{"compound": "Si-H bond cleavage in SiH(SiH3)2-H (Si cluster model) by aqueous F⁻", "system": "microsolvated by 4 extra waters, 1 mol/L etchant, associative route", "method": "DLPNO-CCSD(T)/CBS//B3LYP-D4 plus ωB97M-V/SMD solvation", "remark": "this method missed its lab check", "Gibbs free energy of the reactant complex relative to the separated reactants at 25 °C [kJ/mol]": 31.3, "ΔG_TS1 relative to the sum of the isolated reactants (Si–F bond making, T = 25 °C) [kJ/mol]": 79.2, "Gibbs free energy change for forming the intermediate adduct from the separated reactants at 25 °C [kJ/mol]": 62.9, "Gibbs free energy of TS2 (Si–H bond cleavage with H transfer) relative to the separated reactants at 25 °C [kJ/mol]": 123.2, "relative free energy of the product complex (PC) at 25 °C, with the sum of the isolated reactants set to zero [kJ/mol]": 2.2}
{"compound": "aqueous reaction of water with the SiGe model cluster SiHF2-GeH3 that breaks the Si–Ge bond", "system": "associative pathway in pure water, 3 extra explicit H2O", "method": "DLPNO-CCSD(T)/CBS//B3LYP-D4 plus ωB97M-V/SMD solvation", "remark": "this method missed its lab check", "Gibbs free energy of the reactant complex relative to the separated reactants at 25 °C [kJ/mol]": 25.8, "G_rel of the 1st TS (Si–O formation with 2-fold H transfer, 25 °C, separated reactants as reference) [kJ/mol]": 63.9, "Gibbs free energy change for forming the intermediate adduct from the separated reactants at 25 °C [kJ/mol]": 39.1, "G(TS2) − ΣG(isolated reactants) for Si–Ge bond breaking with 2 H transfers at 25 °C [kJ/mol]": 71.3, "relative free energy of the product complex (PC) at 25 °C, with the sum of the isolated reactants set to zero [kJ/mol]": -84.6}